Simulation summary

1. HfPtPd2 (space group P4/mmm), neutral Hf vacancy, 32-atom cell, from the pure elements: PBEsol energy of formation 4.3 eV
2. GaAl₂PSb₂ (space group P3m1), In-for-Al substitution (next to 4 Sb), 1 in 18: r2SCAN+SOC (remark: doubtful: it includes the strain energy of another functional's geometry) ΔE_sub 0.3 eV